First-principles data

Crystal; Space group; Case; Method; Result
CuI; P3m1; (0001) in-plane biaxial strain of -2%; MACE-MPA-0+D3(BJ) (machine-learned potential); "elastic strain energy 5.178 meV per atom; average in-plane stress (σxx + σyy)/2 (tensile > 0) -1.728 GPa"
ordered Zr0.25Ti0.75O2; C222; -2.4% [001] uniaxial strain, lateral dimensions fixed; DFT (PBE); "elastic strain energy 6.956 meV per atom; uniaxial stress (+ tensile, − compressive) -7.071 GPa"